Calculated properties

Crystal & System & Theory & Voronoi spin population of the atom [electrons] \\
\hline
elemental silicon & pair made of substitutional N and substitutional Sn, charge 0, spin 1/2, about C3v symmetry, nucleus: Si with 4 Si at 2.34 to 2.36 Å, 3.94 Å from the atom with the most spin, mean of 3 alike & r2SCAN on HSE06 geometries & 0.024 \\